Simulation summary

1. rhombohedral barium manganite (BaMnO3) [R3m], neutral vacant O site (Va(O)) (site 1 of 3), 30-atom simulation cell: r²SCAN+rVV10 total spin magnetic moment of the cell 6 μ_B, max. atomic spin moment m_s 3.079 μ_B
2. orthorhombic cesium lead tribromide: DFT (PBEsol) electron band mass 0.65 m_e